Simulation summary

r2SCAN+rVV10 predicts that a surface Al atom (bonded to 6 Ru and 3 Al, and to O of the adsorbate; level with the adsorbate-free surface's top heavy atom) beside intact adsorbed OH on bare, unpassivated (110) RuAl (surface concentration Γ = 1.00 nm⁻²) has a shortest Al–Ru bond of 2.49 Å, a largest bond length d(Al–Ru) of 2.79 Å, a shortest Al-Al bond distance of 2.84 Å, a longest Al-Al bond distance of 2.98 Å and a substrate–adsorbate bond distance d(Al–O) of 1.83 Å.